Computed values

Compound, Case, Functional, Remark, Nuclear quadrupole coupling constant C_Q of ¹⁷O [MHz]
low-density non-crystalline InGaZnO4 (mass density 5.24 g/cm³), "O atom (bonded to 3 In; 3.42 Å from the defect) at an O vacancy (charge +2; the missing O was bonded to 1 In, 1 Ga and 1 Zn; nearest metals In at 2.5 Å, Zn at 2.7 Å, Ga at 2.8 Å, Zn at 3.0 Å and In at 3.1 Å)", LAK on r2SCAN geometries, such values missed their lab check; a learned potential made the glass, -4.01